{"compound": "4H-SiC", "system": "(C_Si–V_Si) defect complex, 4H polytype, charge -1, spin 3/2, on the hexagonal site of Si and the quasi-cubic site of Si, about Cs symmetry, nucleus: Si with 4 C at 1.84 to 1.93 Å, 3.52 Å from the atom with the most spin, mean of 2 alike", "method": "r2SCAN on HSE06 geometries", "remark": "the isotropic part lacks core polarization", "isotropic part of the ²⁹Si hyperfine tensor [MHz]": 8.52, "²⁹Si anisotropic hyperfine parameter b (with A∥ = a + 2b) [MHz]": -0.33}
{"compound": "diamond cubic Si", "space_group": "Fd-3m", "system": "(Al_Si–Au_Si) defect complex, charge -1, spin 1/2, about Cs symmetry, nucleus: Si with 4 Si at 2.35 to 2.37 Å, 2.36 Å from the atom with the most spin, mean of 2 alike", "method": "r2SCAN on HSE06 geometries", "remark": "the isotropic part lacks core polarization", "isotropic part of the ²⁹Si hyperfine tensor [MHz]": -16.6, "²⁹Si anisotropic hyperfine parameter b (with A∥ = a + 2b) [MHz]": -3.56}